Simulation summary

PW91 predicts that Ag2Cu7Sn2Bi [P3m1] (remark: doubtful: it includes the strain energy of another functional's geometry) has a formation energy of 0.15 eV per atom.

rSCAN gives Rb₄SnS₄ [No. 215] (remark: doubtful: it includes the strain energy of another functional's geometry) a formation energy of -1.13 eV per atom.

GGA-PBEsol predicts that zirconium titanate [No. 11] (external pressure of 5 GPa) (remark: doubtful) has a unit-cell edge length c of 6.563 angstrom and a longest Zr bond length in the first coordination shell of 2.484 angstrom.

GGA-PBEsol gives PtBiSb [No. 146] a volume of 23.9 Å³ per atom.

PET-OMat-S (machine-learned potential) predicts that HgZnTe₂ [No. 186] has a formation energy of -0.30 eV per atom.

GGA-PBEsol gives wurtzite BeSe [P63mc] (+3% biaxial strain in the (0001) plane) an ε_s of 7.9.

GGA-PBE predicts that PtAgCu2 [P4/mmm] has a volume of 14.3 Å³ per atom.

GGA-PBE predicts that HfZr₄TiN₆ [No. 8] (under biaxial strain of -3.6% in the (100) plane) has a longest Zr bond length in the first coordination shell of 2.392 angstrom and a strain component in the direction normal to (100) of 3.409 %.

PET-MAD-S 1.6 (machine-learned potential) gives MgIrAs₂ [No. 160] a volume of 23.4 Å³ per atom.

DFT-LDA gives potassium tantalate [No. 148] a conduction-band effective mass of 3.02 m0. In the lab, KTaO3 (perovskite, Pm-3m) shows an electron mass of 0.69 m_e.

r²SCAN predicts that W₃MoO₁₂ [No. 38] (uniaxially strained by -1.2% along [010]) has a conduction-band effective mass of 0.27 m0.

GW (G0W0 from PBE) gives Ca₂TiSnO₆ [No. 25] a calculated minimum direct band gap of 4.974 eV.

SCAN predicts that Pd₆MnO₈ [No. 225] has a DOS within ~0.4 eV of E_F of 0.560 states/eV per atom, a spin polarization near the Fermi level of -0.60 % and a maximum local spin moment of 2.816 μB.

r2SCAN+D3(BJ) gives HfSSe [No. 186] (external pressure of 1 GPa) a volume of 22.9 Å³ per atom.

GGA-PBE predicts that elpasolite Rb₂KVF₆ has a DOS within ~0.2 eV of E_F of 0.755 states/eV per atom, a spin polarization near the Fermi level of 100 % and a maximum local spin moment of 1.815 μB.

GGA-PBEsol predicts that Cs₆ZnSnS₆ [No. 8] (remark: doubtful) has a harmonic mean of the directional hole effective masses of 5.958 m0.